Simulation summary

Within r2SCAN meta-GGA, Sr3NiO4 (space group Pm-3m) is found to have a formation energy from the elements of -2.27 eV per atom.

Within r2SCAN meta-GGA, MnCoSe2 (space group I-42d) is found to have a formation energy from the elements of -0.62 eV per atom.

Within r2SCAN meta-GGA, Mn2BeAl (space group Fm-3m) is found to have a formation energy from the elements of -0.14 eV per atom.

Within r2SCAN+rVV10, Ca9Sb2As4O2 (space group I4/m) is found to have a formation energy from the elements of -1.73 eV per atom.

half-Heusler PdMnTe was studied in r2SCAN meta-GGA, where its formation energy from the elements equals -0.46 eV per atom.

Co5Si2 (space group R-3m) was studied in r2SCAN meta-GGA, where its formation energy from the elements equals -0.27 eV per atom.

SrZnC2O6 (space group P-4n2) was studied in r2SCAN meta-GGA, where its formation energy from the elements equals -1.97 eV per atom.

Within r2SCAN meta-GGA, BaFeO2F (space group P4/mmm) is found to have a formation energy from the elements of -2.64 eV per atom.

AlMn2NaO4 (space group I-42m) was studied in r2SCAN meta-GGA, where its formation energy from the elements equals -2.32 eV per atom.

FeBaON (space group P21) was studied in r2SCAN meta-GGA, where its formation energy from the elements equals -1.38 eV per atom.

Sr2MnO4 (space group I4/mmm) was studied in r2SCAN meta-GGA, where its formation energy from the elements equals -2.77 eV per atom.

Within r2SCAN meta-GGA, Y2CBr (space group P63/mmc) is found to have a formation energy from the elements of -1.16 eV per atom.

Sr2Mn3FeAs4 (space group P3m1) was studied in DFT (PBE), where its formation energy from the elements equals -0.51 eV per atom.

Co2LaAs2 (space group I4/mmm) was studied in r2SCAN meta-GGA, where its formation energy from the elements equals -0.76 eV per atom.

Within r2SCAN meta-GGA, Ni3CuO4 (space group I4/mmm) is found to have a formation energy from the elements of -1.00 eV per atom.

FeCoO3 (space group R3c) was studied in r2SCAN+U, where its formation energy from the elements equals -1.40 eV per atom.